Q: What does DFT-r2SCAN give for Lu2TiO5 in Pnma?
A: The formation energy is -3.68 eV per atom.

Task: estimate the r2SCAN+U result for iron(II) pyrophosphate in P2_1/c, no. 14.
Answer: formation energy -2.23 eV per atom

Task: estimate the DFT-r2SCAN result for Ba6AmCl2F12 in P-6, no. 174.
Answer: formation energy -3.97 eV per atom

Q: What does DFT-r2SCAN give for the Au-Hf-In compound Au2HfIn in P4/mmm, no. 123?
A: The formation energy is -0.38 eV per atom.